Mo₂S₃ (P2₁/m) / SOGGA11 / electronic density of states near the Fermi level (within about 0.4 eV): 0.411 states/eV per atom
Ag₂Mg₄Ca (P4₂/mnm), neutral magnesium-site vacancy, 28-atom supercell / optPBE-vdW / electronic density of states near the Fermi level (within about 0.4 eV): 0.438 states/eV per atom
SrAcFeO4 (I4mm) / r2SCAN / electronic density of states near the Fermi level (within about 0.4 eV): 0.142 states/eV per atom / spin polarisation in the vicinity of the Fermi level: -56.89 % / maximum local spin moment: 3.871 μB
Pt3Bi2Se2 (I213), Sn substituting for Pt, 1 in 12 / r2SCAN+SOC / electronic density of states near the Fermi level (within about 0.4 eV): 0.343 states/eV per atom